First-principles data

cubic ScZr3N [No. 221], dilute Mn impurity
functional: DFT-r2SCAN
dissolution energy of manganese: -0.19 eV
enthalpy of solution of Mn at saturation: 0.07 eV
misfit volume of Mn: -5.7 Å^3

monoclinic NaSr2Pd [No. 12]
functional: DFT-r2SCAN
modulus of rigidity: 8 GPa
elastic modulus (E): 20 GPa

tetragonal AgIn3As2Se2 [No. 115], start: HSE06
functional: GW (G0W0@HSE06)
computed band gap: 0.6 eV

orthorhombic CdSiN2 [No. 33]
functional: DFT-r2SCAN
computed band gap: 2.0 eV

chalcopyrite copper aluminum selenide [No. 122]
functional: r2SCAN, without spin-orbit coupling, over all directions
me*: 0.16 m₀

monoclinic Hf5TaC4 [No. 12], dilute F impurity
functional: DFT (LDA)
ΔH_sol(F on C site): -3.95 eV
heat of solution of fluorine on the carbon sublattice at the solubility limit: 1.04 eV
change in supercell volume on replacing one carbon atom with fluorine: 2.5 Å^3

monoclinic Sc2V2O7 [No. 12]
functional: r2SCAN+U
ΔEf: -3.1 eV per atom

orthorhombic CePd2Al [No. 62]
functional: DFT-r2SCAN
calculated density: 8.10 g/cm³
energy above the lowest-energy combination of other phases: -6 meV/atom
atomization energy per atom: 4.81 eV per atom
D(EF): 0.64 per eV per atom